{"formula": "L12 TiIr3", "case": "(311) surface, film 5.8 angstroms in thickness", "xc": "r2SCAN", "work function [eV]": 4.54}
{"formula": "NdFe2Si2", "sg": "I4/mmm", "case": "(101) surface, film 7.3 angstroms in thickness", "xc": "PBEsol", "work function [eV]": 4.64}